Calculated properties

[DD-RSH-CAM] 15R-silicon carbide, carbon vacancy defect (VC), at (0, 0, 0.32), Wyckoff 3a: charge-state transition level (+2/+1) referenced to the VBM = 1.80 eV, charge-state transition level (+2/+1) under the CBM = 1.27 eV, charge-state transition level (+1/0) referenced to the VBM = 1.92 eV, charge-state transition level (+1/0) under the CBM = 1.15 eV, charge-state transition level (0/-1) referenced to the VBM = 2.98 eV, charge-state transition level (0/-1) under the CBM = 0.09 eV